Calculated properties

With DFT (r2SCAN), we obtain for a tetragonal La2AuGe(110) slab (space group P4/mmm, No. 123) (d_slab = 7.7 Å) an E_vac − EF of 3.39 eV.
With DFT (r2SCAN), we obtain for an orthorhombic WMoC2(100) slab (space group Imm2, No. 44) (d_slab = 5.8 Å) an E_vac − EF of 4.51 eV.
Calculations on a (100) thin film of HfMo2Ga2 (~10 Å thick, indexed on the ordered crystal's axes, outermost Ga replaced by In) with BEEF-vdW yield an E_vac − EF of 4.54 eV.
With BEEF-vdW, we obtain for a monoclinic Fe3Co2Ni7(001) slab (space group C2, No. 5) (d_slab = 18.1 Å) an E_vac − EF of 5.21 eV.
With r²SCAN+D3(BJ), we obtain for a tetragonal Ta4AlGe(100) slab (space group I422, No. 97) (d_slab = 6.2 Å) an E_vac − EF of 3.84 eV.
With BEEF-vdW, we obtain for a tetragonal HfZr4Zn(110) slab (space group P4/mmm, No. 123) (d_slab = 6.6 Å) an E_vac − EF of 4.10 eV.
With DFT (r2SCAN), we obtain for a cubic K2IrBr6(111) slab (d_slab = 17.6 Å) an E_vac − EF of 6.15 eV.
Calculations on a L12 TaIr3(311) slab (space group Pm-3m, No. 221) (d_slab = 5.9 Å) with DFT (PBEsol) yield an E_vac − EF of 4.75 eV.